First-principles data

We ran r2SCAN+SOC on the (101) surface of Mg3PtAu2 (P4/mmm) (12.1 Å film) (remark: doubtful) and found that its density of states N(E) averaged over approximately EF ± 0.2 eV is 0.321 states/eV per atom.

We ran r2SCAN on Al2SiS (I-42d) and found that its bulk elastic modulus is 72 GPa.

We ran HSE06 on rhombohedral LaCuO3 and found that its density of states N(E) averaged over approximately EF ± 0.4 eV is 0.197 states/eV per atom.

We ran r2SCAN on RuCoAg2 (P-3m1) and found that its formation energy per atom is 0.40 eV atom⁻¹.

When a Fe-on-Cu substitution in quadruple perovskite CeMn4Cu3O12 (1/6 substitution) is calculated with PBEsol, the lattice parameter a is 7.219 Å, the average distance from the dopant site to its 4 nearest neighbors is 1.890 Å and the atomic volume change ΔΩ/Ω0 is 0.371 %.

We ran N12 on a Sn-on-Al substitution in AuAl (P-6m2) (1/12 substitution) and found that its density of states N(E) averaged over approximately EF ± 0.4 eV is 0.279 states/eV per atom.

We ran AM05 on a Mg-on-Nb substitution (site 2 of 2) in NbIr (Pmma) (1/12 substitution) and found that its density of states N(E) averaged over approximately EF ± 0.4 eV is 0.741 states/eV per atom.

We ran HSE06 on the Pd3S(100) surface (Cmcm) (11.0 Å thick film) and found that its computed energy band gap is 0.00 eV.

We ran HSE06 on the (010) surface of ScMoB2 (Amm2) (4.9 Å film) and found that its work function Φ is 3.55 eV.

When the KOsF6(11-20) surface (R-3) (11.3 Å thick film) is calculated with optB86b-vdW, the largest local spin magnetic moment μ_spin is 2.179 Bohr magnetons.

We ran SG4 on Ge substituting for Si (next to 4 Ni, 2 Rh and 4 Si) in RhNiSi2 (P4mm) (1 in 16) and found that its substitution energy E_sub is 0.62 eV.

We ran vdW-DF-cx on an In-on-Mg substitution (site 1 of 3) in SrMg6Ga2 (P4/mmm) (1/24 substitution) and found that its density of states N(E) averaged over approximately EF ± 0.4 eV is 0.390 states/eV per atom.

We ran PBEsol on HfPdGe (Cmc2_1) and found that its volume per atom is 17.0 A^3/atom.

When a neutral In antisite on the Ta site (site 2 of 2) in Ta3In2Se6 (C2) (33-site supercell, all Δμ = 0 relative to the elemental phases) is calculated with PBEsol, the formation energy is 2.95 eV.

We ran BEEF-vdW on the Ca3Ag2Ge4(010) surface (C2/m) (8.7 Å thick film) (remark: doubtful: it includes the strain energy of another functional's geometry) and found that its specific surface energy is 0.74 J/m2.

We ran r2SCAN on the CaRu2Ga3(110) surface (Cmcm) (6.0 Å thick film) and found that its density of states N(E) averaged over approximately EF ± 0.2 eV is 0.633 states/eV per atom.